Calculated properties

At the DFT-PBEsol level, the (0001) surface of rhombohedral Ni3Se2 (R32) (9.5 Å film) shows a surface energy of 1.42 J/m2.

At the PET-OMat-S (machine-learned potential) level, the (10-10) surface of Mg3PdGa2Al3 (P-62m) (11.9 Å film) shows a surface energy of 0.82 J/m2.

According to SCAN+rVV10, the (110) surface of ScPtAgZn (F-43m) (11.3 Å film) (remark: doubtful: it includes the strain energy of another functional's geometry) has a surface energy of 1.38 J/m2.

At the DFT-PBEsol level, the (1 0 0) tetragonal SrB$_2$C$_2$ surface (P4/mbm) (13.5 Å film) shows a surface energy of 2.08 J/m2.

According to DFT-PBEsol, the (100) surface of Mg2Cd3Te5 (I-4m2) (9.2 Å film) has a surface energy of 0.30 J/m2.

According to PET-OMAD-S (machine-learned potential), the (1 1 0) tetragonal La$_5$Se$_4$S surface (I4/mmm) (9.0 Å film) has a surface energy of 0.45 J/m2.

According to DFT-PBEsol, the (11-20) rhombohedral ScMoO$_2$ surface (R-3m) (6.0 Å film) has a surface energy of 0.39 J/m2.

According to DFT (LDA), the (1 1 0) cubic TiIrCoSi surface (F-43m) (6.3 Å film) (remark: not the ground state; doubtful: it includes the strain energy of another functional's geometry) has a surface energy of 1.89 J/m2.

According to SevenNet-0 (machine-learned potential), the (11-20) trigonal TaNbC surface (P3m1) (4.7 Å film) has a surface energy of 2.79 J/m2.

At the DFT-HSE06 level, the (1 1 0) cubic VNi$_2$Al surface (Fm-3m) (6.1 Å film) (remark: doubtful: it includes the strain energy of another functional's geometry) shows a surface energy of 2.19 J/m2.

According to PET-MAD-S 1.6 (machine-learned potential), the (11-20) surface of SrMgAg2Zn2 (P-3m1) (9.0 Å film) has a surface energy of 0.85 J/m2.

According to r2SCAN+rVV10, the (11-20) rhombohedral Sn$_2$Ge$_3$SeTe$_4$ surface (R3m) (4.3 Å film) (remark: doubtful: it includes the strain energy of another functional's geometry) has a surface energy of 0.32 J/m2.

At the HSEsol level, the (1 0 0) tetragonal SrCa$_2$Ga$_2$ surface (I4/mmm) (9.7 Å film) (remark: doubtful: it includes the strain energy of another functional's geometry) shows a surface energy of 0.54 J/m2.

At the PET-OMat-S (machine-learned potential) level, the (1 0 0) tetragonal Ti$_2$NbCN$_2$ surface (I4mm) (7.6 Å film) shows a surface energy of 2.65 J/m2.

At the HISS+SOC level, the (0001) surface of K2NbCl6 (P-3m1) (11.3 Å film) (remark: doubtful: it includes the strain energy of another functional's geometry) shows a surface energy of 0.03 J/m2.

According to DFT-PBEsol, the (100) surface of UBC (Cmcm) (5.4 Å film) has a surface energy of 3.03 J/m2.

At the optB88-vdW level, the (1 0 0) tetragonal BaAg$_2$Bi$_2$ surface (P4/nmm) (4.9 Å film) (remark: doubtful: it includes the strain energy of another functional's geometry) shows a surface energy of 0.58 J/m2.

According to DFT-HSE06, the (0 0 1) monoclinic YAgSSe surface (P2$_1$) (13.0 Å film) has a surface energy of 0.48 J/m2.

According to MACE-MPA-0 (machine-learned potential), the (1 1 0) tetragonal Ti$_2$MoAl surface (P4/mmm) (11.4 Å film) has a surface energy of 2.01 J/m2.

At the DFT-r2SCAN level, the (1 0 0) tetragonal MnCoGa surface (I4mm) (7.4 Å film) shows a surface energy of 1.96 J/m2.

At the DFT-HSE06 level, the (11-20) rhombohedral Ti$_4$Ru surface (R-3m) (8.8 Å film) (remark: doubtful: it includes the strain energy of another functional's geometry) shows a surface energy of 2.31 J/m2.

According to DFT-r2SCAN, the (11-20) hexagonal IrCo$_3$ surface (P-6m2) (3.9 Å film) (remark: doubtful: it includes the strain energy of another functional's geometry) has a surface energy of 2.62 J/m2.

At the DFT-r2SCAN level, the (10-10) rhombohedral Ta$_3$V$_3$Rh$_2$ surface (R32) (8.0 Å film) shows a surface energy of 3.00 J/m2.

At the HISS level, the (110) surface of Pb3SnSe3Te (P4mm) (15.7 Å film) (remark: doubtful: it includes the strain energy of another functional's geometry) shows a surface energy of 0.18 J/m2.